crystal & system & method & remark & result \\
\hline
otherwise Cl-covered Si(001)-2×1 & reaction AsCl3(g) → AsCl2* + Cl* (dissociative adsorption) at the two atoms of one dimer (bare Si and bare Si), 2.36 nm² cell & r²SCAN+rVV10 & this method missed its lab check on barriers; no saddle was found & E$_{a}$ (relative to the path's starting point) 0.00 eV \\
Pca2_1 HfO$_{2}$ (111) slab in vacuum (5 cation layers) & polar axis along c, 3 H$_{2}$O adsorbed on each surface and 1 H⁺ transferred from the positive to the negative surface per 45 Å² cell & r²SCAN+rVV10 & not checked against measurements & average Bader charge per cation in cation layer 1 from the P+ surface 2.66 e; average Bader charge per cation in cation layer 2 from the P+ surface 2.66 e; average Bader charge per cation in cation layer 3 from the P+ surface 2.66 e; average Bader charge per cation in cation layer 4 from the P+ surface 2.66 e; average Bader charge per cation in cation layer 5 from the P+ surface 2.66 e \\
anatase-phase TiO$_{2}$ with 1 Mg substituted for Ti and 1 O atom removed in a cell of 8 formula units & most stable of the configurations considered, cell and ions relaxed without stress, Cm (No. 8), a ≤ b along the ideal anatase axes & LDA & not checked against measurements; the anatase cell is probably only metastable; an anion lies between two sites, so this means little; includes local shifts around the defects & average polar displacement of Ti along a 0.000 angstrom; mean polar off-centring of titanium along the b axis 0.004 angstrom; mean Ti polar displacement ⟨u$_{c}$⟩ 0.005 angstrom \\
In dangling bond (backed by two As and one O) with Si in place of the In near the interface of HfO2 on In-terminated InAs(001) & 0.2 Å beneath interface 1 in InAs, upper cation-terminated (001) InAs–HfO$_{2}$ interface & r2SCAN & one site in one model; one charge is only metastable; the same calculation in HSE06 missed its lab check & E$_{t}$ − E$_{v}$ (+1/0), InAs 0.70 eV \\